Simulation summary

Mn3Si in P4/mmm, No. 123; PBEsol+DMFT; largest instantaneous moment of a d shell 2.461 μB; mass enhancement of the quasiparticles 2.875